Calculated properties

PET-MAD-S 1.6+D3(BJ) (machine-learned potential) predicts that monoclinic CsH₂As [C2, #5] has a ΔHf of -0.33 eV atom⁻¹.
r²SCAN gives cubic CoNi₇ [Fm3̄m, #225] a ΔHf of 0.00 eV atom⁻¹.
DFT-LDA gives BaMg3SnN4 [Cm] (remark: doubtful: it includes the strain energy of another functional's geometry) a ΔHf of -0.83 eV atom⁻¹.
DFT-LDA predicts that trigonal KScMnCl₆ [P312, #149] (remark: doubtful: it includes the strain energy of another functional's geometry) has a ΔHf of -1.97 eV atom⁻¹.